DFT results

formula  system  theory  remark  gallium-71 quadrupolar coupling C_Q [MHz]  η_Q
amorphous InGaZnO4 with a low mass density of 4.75 g cm⁻³  Ga atom (neighbours O at 1.79, 1.88 and 1.99 Å; H at 1.56 Å; nearest metal Ga at 3.02 Å; 1.56 Å from the defect) at interstitial H (charge -1; as H on metal; nearest metals Ga at 1.6 Å, Ga at 3.3 Å, Zn at 3.5 Å, Zn at 3.5 Å and Ga at 3.6 Å)  r2SCAN  such values missed their lab check; a learned potential made the glass; usually not the lowest form at this charge; includes a lasting rearrangement of the glass  33.7  0.80